Computed values

the gas-phase ion-pair formation e⁻ + GeHEt → GeH⁻ + C2H5⁺ + e⁻ | r2SCAN-D4//ωB97X-D3(BJ) (remark: not checked against measurements) | thermochemical threshold energy at 0 K: 9.26 eV
1,2,4-triazole adsorbed on bare Ru(0001), molecular adsorbate, areal density 0.99 nm⁻² | r2SCAN+rVV10 (remark: this method missed its lab check) | adsorption energy (negative if bound): -1.61 eV
H2O(ads) on Mo(110) | rev-vdW-DF2 (remark: this method missed its lab check) | adsorption energy (negative if bound): -0.68 eV
10-cation-layer free-standing (110) slab of NaCl-type MgO (Fm-3m), (2×2) cell, 5 HF(ads)/50 Å² on each side | r2SCAN+rVV10 (remark: not checked against measurements; some molecules are loosely bound and turn easily; sensitive to the arrangement of H; the k-mesh can miss a band edge) | ionisation energy (mean of both faces): 7.72 eV | electron affinity (mean of both faces): 1.98 eV | computed band gap (counting any surface states): 5.74 eV